Simulation summary

With HSE06, we obtain for an oxygen–germanium divacancy in alpha-quartz germanium(IV) oxide [P3_121, #152] (charge +1, spin 1/2, about C1 symmetry, nucleus: Ge with 4 O at 1.74 to 1.75 Å, 4.42 Å from the atom with the most spin) (remark: the isotropic part lacks core polarization) a principal ⁷³Ge hyperfine value (smallest in size) of 0.85 MHz, a principal ⁷³Ge hyperfine value (middle in size) of 0.88 MHz and a principal ⁷³Ge hyperfine value (largest in size) of 0.92 MHz.